1. NbVCo₁₀ [C2/m, #12]: r²SCAN+rVV10 (remark: doubtful) electronic DOS in a window of about ±0.4 eV centered on the Fermi energy 0.825 states/eV per atom, spin polarisation in the vicinity of the Fermi level -55.98 %, maximum site-projected spin moment 1.789 Bohr magnetons